Computed values

Task: estimate the hybrid DFT (HSE06) result for Se substituting for N in Yb2CN2O2 [P-3m1] (1 in 8) (remark: doubtful: it includes the strain energy of another functional's geometry).
Answer: ΔE$_{sub}$ 0.58 eV

Task: estimate the DFT-PBEsol result for indium on the magnesium site (2-fold site) in BaMg$_{5}$Au$_{2}$ [Immm, #71] (1 out of 20).
Answer: ΔE$_{sub}$ -0.17 eV

Q: What does PET-OMat-S (machine-learned potential) give for copper on the mercury site in HgZnSe$_{2}$ [I$\bar{4}$2d, #122] (1 out of 10)?
A: The ΔE$_{sub}$ is 0.26 eV.

Task: estimate the hybrid DFT (HSE06) result for gold on the nickel site in FeNiAl$_{2}$ [P4/mmm, #123] (1 out of 8).
Answer: ΔE$_{sub}$ 0.74 eV

Task: estimate the r²SCAN+SOC result for antimony on the silicon site (site 3 of 5) in Ge$_{3}$Si$_{5}$ [P2/m, #10] (1 out of 20).
Answer: ΔE$_{sub}$ 1.01 eV

Q: What does DFT (r2SCAN) give for gold on the platinum site in CaYPt$_{2}$ [Fm$\bar{3}$m, #225] (1 out of 16) (remark: doubtful)?
A: The ΔE$_{sub}$ is 0.60 eV.

Task: estimate the BEEF-vdW result for ruthenium on the cobalt site (next to 4 B, 2 Co and 9 Ni) in FeCo$_{4}$Ni$_{3}$B$_{4}$ [Amm2, #38] (1 out of 12) (remark: doubtful: it includes the strain energy of another functional's geometry).
Answer: ΔE$_{sub}$ 0.50 eV

Q: What does hybrid DFT (HSE06) give for ruthenium on the antimony site in In$_{4}$N$_{2}$PSb [Amm2, #38] (1 out of 4)?
A: The ΔE$_{sub}$ is -0.20 eV.